Crystal; Case; Functional; Remark; Energy of the heaped or upright form less the flat-lying form [eV]
a 6-atom Ag cluster on bare θ-TaN(0001), ending in Ta; unreacted with the surface; r2SCAN+rVV10; "this method missed its lab check; the program warned about an electronic state; the slab's magnetism may be an artefact"; 1.09
palladium cluster (n = 6) on a bare alpha-phase Al2O3(0001) substrate; unreacted with the surface; GGA-PBEsol; "the same calculation in r2SCAN+rVV10 missed its lab check; the flat form isn't level"; -0.09
5-atom iridium nucleus on the clean TiN(100) surface; unreacted with the surface; GGA-PBEsol; "the same calculation in r2SCAN+rVV10 missed its lab check; a larger cell may hold a lower, longer shape"; -1.28
6-atom Pt cluster on CH3-terminated Si(111), with one CH3 per top-layer Si atom; unreacted with the surface; rev-vdW-DF2; "the same calculation in r2SCAN+rVV10 missed its lab check; may include a change of the surface itself; a larger cell may hold a lower, longer shape; rests on an intact structure that is metastable against reacting with the surface"; -0.17